DFT results

C, two-dimensional (2D) nanosheet, in-plane ε_xx = ε_yy = +2.4% by DFT (PBEsol) -> work function 4.5 eV
Nb₂Se₃Te, two-dimensional (2D) nanosheet by r2SCAN meta-GGA (remark: doubtful) -> work function 5.6 eV